surface decomposition of SiCl2F* to SiCl2* + F* on the Si termination of NiSi2(111) by r2SCAN+rVV10//rev-vdW-DF2 (remark: not checked against measurements) -> reaction energy (each species adsorbed separately) 0.28 eV
the reaction SiCl3CH3* → SiCl2CH3* + Cl* on Si-terminated C49-TiSi2(021) (axes a < c < b) by RPBE//rev-vdW-DF2 (remark: not checked against measurements) -> reaction energy (each species adsorbed separately) -0.47 eV
clean (0001) surface of ruthenium, reaction AlMe2(OiPr) → AlMe(OiPr)* + Me* (AlMe2(OiPr) = isopropoxodimethylaluminium), 1.01 nm² cell by rev-vdW-DF2//r2SCAN+rVV10 (remark: not checked against measurements) -> reaction energy (from the separated reactants to the adsorbed products, with the surface annealed) -2.71 eV
elementary step *CH3CH2CH3 → *CH3CH2CH2 + *H over Sc/Si-terminated ScSi(010) (lattice parameters ordered c < a < b) by rev-vdW-DF2 (remark: not checked against measurements; the program warned about an electronic state) -> reaction energy (each species adsorbed separately) -0.02 eV
surface reaction CH3CH(CH3)NH2_ads → CH3C(CH3)NH2_ads + H_ads on single-crystal Rh(111) by RPBE//rev-vdW-DF2 (remark: not checked against measurements) -> reaction energy (each species adsorbed separately) 0.31 eV
amorphous SiO2 surface bearing 4.1 OH groups per nm², reaction O-H* + SiMe2(NMe2)2 → O-SiMe2(NMe2)* + HNMe2 (SiMe2(NMe2)2 = bis(dimethylamino)dimethylsilane), 1.45 nm² cell by ωB97M-V//r2SCAN+rVV10 (remark: not checked against measurements; one patch of a glass that a learned potential made; the slab has a lower form) -> reaction energy (from the separated reactants to the adsorbed products) -1.75 eV, reaction energy (from the separated reactants to the separated products) -1.29 eV, desorption energy of the gaseous product 0.45 eV
reaction CH3C(O)NCH* + O* → CH3C(O)NC* + OH* on the Ir(111) surface by rev-vdW-DF2 (remark: not checked against measurements) -> reaction energy (each species adsorbed separately) 0.00 eV
2×1-reconstructed Si(100) with both atoms of each dimer terminated by one H apiece, reaction Si-H* + SiH3(NSi2H6) → Si-NSi2H6* + SiH4, 1.18 nm² cell by r2SCAN+rVV10 (remark: not checked against measurements) -> reaction energy (from the separated reactants to the adsorbed products) -0.28 eV, reaction energy (from the separated reactants to the separated products) -0.13 eV, desorption energy of the gaseous product 0.15 eV
dissociation of adsorbed SiCl2F2 into SiCl2F* and F* on Si-terminated t-WSi2(112) (tetragonal) by rev-vdW-DF2 (remark: not checked against measurements) -> reaction energy (each species adsorbed separately) -1.20 eV
the reaction CH2CCH2* → CH2C* + CH2* on Ni-terminated δ-Ni2Si(100) (axes b < a < c) by optB88-vdW//rev-vdW-DF2 (remark: not checked against measurements) -> reaction energy (each species adsorbed separately) 0.42 eV
reaction Ti(CH3CH(CH3)OH)(CH3CH(CH3)O)2(NH2)* → Ti(CH3CH(CH3)O)2(NH2)* + CH3CH(CH3)OH* on N/Ti-terminated TiN(100) by r2SCAN+rVV10//rev-vdW-DF2 (remark: this method puts whole depositions too far uphill) -> reaction energy (each species adsorbed separately) 0.39 eV
AlH2(a) → AlH(a) + H(a) on CoAl(110)-Al/Co by RPBE//rev-vdW-DF2 (remark: this method puts whole depositions too far uphill) -> reaction energy (each species adsorbed separately) -0.09 eV